Q: What does r2SCAN meta-GGA give for Fr4CuBr3 (Cmmm, No. 65)?
A: The formation energy from the elements is -1.37 eV per atom.

Task: estimate the MACE-MPA-0 (machine-learned potential) result for Lu2Sc4Zn5Si (C2/m, No. 12).
Answer: formation energy from the elements -0.42 eV per atom

Q: What does vdW-DF give for CuAl2-type In2Cu?
A: The formation energy from the elements is 0.06 eV per atom.

Task: estimate the optB88-vdW result for YCuAl (P-62m, No. 189) (remark: doubtful: it includes the strain energy of another functional's geometry).
Answer: formation energy from the elements -0.52 eV per atom

Q: What does DFT-LDA give for Sc4Ir3Ag (R-3m, No. 166) (remark: doubtful: it includes the strain energy of another functional's geometry)?
A: The formation energy from the elements is -0.88 eV per atom.

Task: estimate the r2SCAN meta-GGA result for In3Te (R-3m, No. 166).
Answer: formation energy from the elements -0.18 eV per atom

Q: What does r2SCAN meta-GGA give for Sc6P3Sb2Bi (C2/m, No. 12)?
A: The formation energy from the elements is -1.33 eV per atom.

Q: What does PBEsol+D3(BJ) give for an ultrathin sheet of ordered GaTe0.5Se0.5 (P3m1, No. 156) (1 layer)?
A: The formation energy from the elements is -0.27 eV per atom.

Task: estimate the DFT-LDA result for SnSi (P21) (remark: doubtful: it includes the strain energy of another functional's geometry).
Answer: formation energy from the elements 0.20 eV per atom

Q: What does HSE06 hybrid DFT give for Ti2NbMo5 (I4/mmm, No. 139) (remark: doubtful: it includes the strain energy of another functional's geometry)?
A: The formation energy from the elements is -0.05 eV per atom.

Q: What does PET-OMat-S (machine-learned potential) give for MgPt2Al (P4/mmm, No. 123)?
A: The formation energy from the elements is -0.96 eV per atom.

Task: estimate the rVV10 result for Nb2WMo2S10 (Cm, No. 8).
Answer: formation energy from the elements -1.03 eV per atom

Task: estimate the DFT-LDA result for Pt6Al7InSi (P1, No. 1) (remark: doubtful: it includes the strain energy of another functional's geometry).
Answer: formation energy from the elements -0.89 eV per atom

Task: estimate the MACE-MPA-0 (machine-learned potential) result for double perovskite Sr2LuBiO6.
Answer: formation energy from the elements -2.64 eV per atom

Task: estimate the r2SCAN meta-GGA result for A15 V3Pt.
Answer: formation energy from the elements -0.49 eV per atom

Q: What does r2SCAN meta-GGA give for CoPt4Ni (P4/mmm, No. 123)?
A: The formation energy from the elements is -0.14 eV per atom.

Task: estimate the DFT-LDA result for Mn4Fe3RuNi4Ga4 (P-43m).
Answer: formation energy from the elements -0.15 eV per atom

Q: What does PET-OMat-S (machine-learned potential) give for ScRu2CP (Cmcm, No. 63)?
A: The formation energy from the elements is -0.61 eV per atom.

Q: What does DFT-LDA give for IrCo3Ni (R3m) (remark: doubtful: it includes the strain energy of another functional's geometry)?
A: The formation energy from the elements is 0.11 eV per atom.

Task: estimate the HSE06 hybrid DFT result for CeYRh2P2 (Pc).
Answer: formation energy from the elements -1.50 eV per atom

Task: estimate the HSE06 hybrid DFT result for Nb4SnAuC2 (C2/m, No. 12).
Answer: formation energy from the elements -0.60 eV per atom

Q: What does DFT (PBEsol) give for CaCu2Au2Al8 (C2/m, No. 12)?
A: The formation energy from the elements is -0.33 eV per atom.

Q: What does DFT (PBEsol) give for InGa4ScN6 (Pmm2)?
A: The formation energy from the elements is -0.66 eV per atom.

Q: What does PET-MAD-S 1.6 (machine-learned potential) give for Sb2Ga2STe4Se (Cm, No. 8) (remark: doubtful: it includes the strain energy of another functional's geometry)?
A: The formation energy from the elements is -0.25 eV per atom.

Task: estimate the TM result for In3GaSe3S (Pm, No. 6) (remark: doubtful: it includes the strain energy of another functional's geometry).
Answer: formation energy from the elements -0.52 eV per atom

Q: What does rVV10 give for InSbSTe2 (Pm, No. 6)?
A: The formation energy from the elements is -0.27 eV per atom.

Task: estimate the DFT (PBEsol) result for Y2ScAlN4 (C2/m, No. 12).
Answer: formation energy from the elements -1.64 eV per atom

Q: What does DFT-LDA give for SrNbO3 (R-3c, No. 167) (remark: doubtful: it includes the strain energy of another functional's geometry)?
A: The formation energy from the elements is -3.37 eV per atom.

Task: estimate the r2SCAN meta-GGA result for Cd4S3Se (C2/m).
Answer: formation energy from the elements -0.72 eV per atom

Task: estimate the DFT-LDA result for ScZrBi (P4/nmm, No. 129) (remark: doubtful: it includes the strain energy of another functional's geometry).
Answer: formation energy from the elements -0.56 eV per atom

Q: What does MACE-MPA-0 (machine-learned potential) give for Ba2Pd4AuSn3 (P-4m2, No. 115)?
A: The formation energy from the elements is -0.67 eV per atom.

Task: estimate the DFT-LDA result for Cu3AgCd2Ge2Se4Te4 (P1, No. 1) (remark: doubtful: it includes the strain energy of another functional's geometry).
Answer: formation energy from the elements -0.08 eV per atom